formula & case & functional & remark & result \\
\hline
H$_{2}$(ads) on Ru(10$\bar{1}$5) at a preadsorbed p-cymene coverage of 1.2 nm⁻² & 1.69 nm² cell, cymene: p-cymene & optB88-vdW//rev-vdW-DF2 & the same calculation in rev-vdW-DF2 missed its lab check on clean surfaces; an adsorbed state may be short-lived; it may split as it lands & adsorption energy (negative values indicate binding) -0.65 eV \\
CF2 adsorbed on hydroxylated monoclinic ZrO2(001), with 7.5 bridging OH per nm² & coverage 0.93 per nm², intact & r²SCAN+rVV10 & not checked against measurements; at best metastable, as a reacted form is lower in r2SCAN+rVV10 & E$_{ads}$ (negative for stable adsorption) -1.53 eV \\
SiH$_{2}$F$_{2}$/Ti$_{5}$Si$_{3}$(0001) with mixed Si/Ti termination & - & optB88-vdW//rev-vdW-DF2 & the same calculation in rev-vdW-DF2 missed its lab check; the program warned about an electronic state & adsorption energy (negative values indicate binding) -2.26 eV; formation energy E$_{f}$ with respect to gaseous HF, SiH$_{4}$ and H$_{2}$ -4.85 eV \\
(2,4-dimethylpentadienyl)(ethylcyclopentadienyl)ruthenium adsorbed on bare α-MoO3(010) & intact molecule, surface coverage 0.77 nm^-2 & HSE06-D3//r²SCAN+rVV10 & not checked against measurements; the program warned about an electronic state; the gap nearly closes, so it's sensitive to the cell and method & E$_{ads}$ (negative for stable adsorption) -0.84 eV \\
cyclo[C(CH$_{3}$)(SiCl$_{3}$)CHCHCHCH] on the Si-terminated ZrSi$_{2}$ (021) facet (axis convention c < a < b) & - & optB88-vdW//rev-vdW-DF2 & the same calculation in rev-vdW-DF2 missed its lab check & adsorption energy (negative values indicate binding) -1.17 eV; ΔE$_{form}$ (ref. CH$_{4}$(g), SiH$_{4}$(g), HCl(g), H$_{2}$(g)) 2.73 eV \\
CH$_{3}$I adsorbed on the Pt(111) surface & - & rev-vdW-DF2 & this method missed its lab check & adsorption energy (negative values indicate binding) -1.06 eV; formation energy E$_{f}$ with respect to gaseous CH$_{4}$, HI and H$_{2}$ -0.40 eV \\
CO adsorbed on Al/Rh-terminated RhAl(110) precovered with 11.9 Al per nm² & 1.01 nm² cell & RPBE//rev-vdW-DF2 & the same calculation in rev-vdW-DF2 missed its lab check on clean surfaces; the surface itself rearranges & adsorption energy (negative values indicate binding) -0.08 eV; change in adsorption energy relative to the clean surface (positive = weaker binding) 1.45 eV \\
RuCp2 adsorbed on Si(111), with one F on each top Si atom & intact molecule, surface coverage 0.87 nm^-2 & rev-vdW-DF2//r²SCAN+rVV10 & not checked against measurements; the gap nearly closes, so it's sensitive to the cell and method; an idealized termination & E$_{ads}$ (negative for stable adsorption) -0.37 eV \\
WCl$_{5}$ adsorption complex on an isolated two-dimensional WSe$_{2}$ single layer & intact molecule, surface coverage 0.66 nm^-2 & RPBE-D3//r²SCAN+rVV10 & not checked against measurements; the gap nearly closes, so it's sensitive to the cell and method & E$_{ads}$ (negative for stable adsorption) -0.62 eV \\
OH on fluorinated r-GeO$_{2}$(110) with terminal and bridging F densities of 5.6 and 5.6 nm⁻² & intact molecule, surface coverage 0.93 nm^-2 & RPBE-D3//r²SCAN+rVV10 & not checked against measurements; depends on the slab's thickness & E$_{ads}$ (negative for stable adsorption) -0.23 eV \\
TaF$_{5}$ adsorbed on the Al-terminated Al$_{3}$Ta(110) surface pre-covered by 15.1 F nm⁻² & 1.4 nm² surface supercell & optB88-vdW//rev-vdW-DF2 & the same calculation in rev-vdW-DF2 missed its lab check on clean surfaces; the surface itself rearranges; the layer rearranges into a lower form than its reference; an adsorbed state may be short-lived; the layer has a lower arrangement that the search missed; the search may have missed a lower arrangement of the layer; may include a further rebuilding of the surface & adsorption energy (negative values indicate binding) -0.43 eV \\
Pt(CH$_{2}$CHCH$_{2}$)$_{2}$ adsorbed on Si-terminated PtSi(011) (axes b < a < c) carrying 2.5 preadsorbed H per nm² & 1.58 nm² surface supercell & optB88-vdW//rev-vdW-DF2 & the same calculation in rev-vdW-DF2 missed its lab check on clean surfaces & adsorption energy (negative values indicate binding) -3.80 eV; change in adsorption energy relative to the clean surface (positive = weaker binding) 0.14 eV \\